DFT results

Calculations on an O atom (bonded to H and C; donating an H bond to Cl) of intact adsorbed HCOOH on chlorinated m-HfO₂(1̄11) with 2.3 terminal Cl per nm² plus 6.9 bridging Cl per nm² (adsorption density 0.76 nm⁻²) with r2SCAN ΔSCF on r2SCAN+rVV10 geometries (remark: its lab check passed, but had no case like this) yield a core-level O 1s binding energy (from the vacuum level of the adsorbate-free surface, calibrated to one measured line) of 540.16 eV, a core-level O 1s binding-energy shift (relative to the substrate's own line) of 3.11 eV, an initial-state part of the O 1s shift (relative to the substrate's own line) of 1.53 eV and a final-state (screening) part of the O 1s shift (relative to the substrate's own line) of 1.58 eV.
Calculations on an O atom (bonded to P, and to Si of the surface) of intact adsorbed BuPO3H2 on amorphous SiO₂ surface with F at an areal density of 4.1 atoms/nm² (adsorption density 0.69 nm⁻²) with r2SCAN ΔSCF on r2SCAN+rVV10 geometries (remark: its lab check passed, but had no case like this; one small patch, and a learned potential made the glass; the surface is metastable, as it has a lower form) yield a core-level O 1s binding energy (from the vacuum level of the adsorbate-free surface, calibrated to one measured line) of 539.37 eV, a core-level O 1s binding-energy shift (relative to the substrate's own line) of 0.57 eV, an initial-state part of the O 1s shift (relative to the substrate's own line) of 0.69 eV and a final-state (screening) part of the O 1s shift (relative to the substrate's own line) of -0.12 eV.
With PBEsol ΔSCF on r2SCAN+rVV10 geometries, we obtain for an O atom (bonded to C and Ti, and to Al of the surface; O-C 1.45 Å, O-Ti 1.95 Å, O-surface Al 1.84 Å) of intact adsorbed Ti(OiPr)4 on OH-terminated amorphous Al₂O₃ (7.2 OH nm⁻²) (adsorption density 0.45 nm⁻²) (remark: its lab check passed, but had no case like this; one small patch, and a learned potential made the glass; the surface is metastable, as it has a lower form; a bond of the surface opens) a core-level O 1s binding energy (from the vacuum level of the adsorbate-free surface, calibrated to one measured line) of 537.45 eV and a core-level O 1s binding-energy shift (relative to the substrate's own line) of 1.41 eV.
With r2SCAN ΔSCF on r2SCAN+rVV10 geometries, we obtain for a surface O atom (bonded to H and Zn, and to In of the adsorbate; donating an H bond to O; level with the adsorbate-free surface's top heavy atom) beside the adsorbed product of the step O-H* + InMe3 → O-InMe2* + CH4 on ZnO(101̄0) (wurtzite), hydroxylated, with 3.0 terminal OH/nm², 3.0 bridging OH/nm² and 3.0 H₂O/nm² (adsorption density 0.75 nm⁻²) (remark: its lab check passed, but had no case like this; the product may have lower forms) a core-level O 1s binding energy (from the vacuum level of the adsorbate-free surface, calibrated to one measured line) of 535.66 eV, a core-level O 1s binding-energy shift (relative to the substrate's own line) of 0.70 eV, an initial-state part of the O 1s shift (relative to the substrate's own line) of -0.25 eV and a final-state (screening) part of the O 1s shift (relative to the substrate's own line) of 0.95 eV.